Simulation summary

We ran r2SCAN meta-GGA on NbAuGaAl in #47 and found that its minimum Au–Al interatomic distance is 2.77 Å and its minimum Nb–Ga interatomic distance is 2.77 Å.
We ran r2SCAN meta-GGA on KMg4(PO4)3 in #58 and found that its minimum P–O interatomic distance is 1.51 Å, its minimum Mg–O interatomic distance is 1.94 Å and its minimum K–O interatomic distance is 2.75 Å.
We ran r2SCAN+rVV10 on Ba(NH3)2(BH4)2 in Pnc2 and found that its minimum N–H interatomic distance is 1.02 Å, its minimum B–H interatomic distance is 1.22 Å and its minimum Ba–H interatomic distance is 2.76 Å.
When boron monoselenide in #42 is calculated with r2SCAN+rVV10, the first-neighbor distance r(B–B) is 1.71 Å and the minimum B–Se interatomic distance is 2.09 Å.
When MgPd2As in #63 is calculated with r2SCAN meta-GGA, the minimum Pd–As interatomic distance is 2.52 Å and the minimum Mg–Pd interatomic distance is 2.81 Å.
When Sr2PtAs2 in #12 is calculated with r2SCAN+rVV10, the minimum Pt–As interatomic distance is 2.44 Å and the minimum Sr–As interatomic distance is 3.17 Å.
We ran r2SCAN meta-GGA on LiAlSnO4 in #74 and found that its minimum Al–O interatomic distance is 1.94 Å, its minimum Li–O interatomic distance is 1.94 Å and its minimum Sn–O interatomic distance is 2.05 Å.
We ran r2SCAN meta-GGA on ScRu2Sn2 in #59 and found that its minimum Ru–Sn interatomic distance is 2.69 Å and its minimum Sc–Ru interatomic distance is 2.77 Å.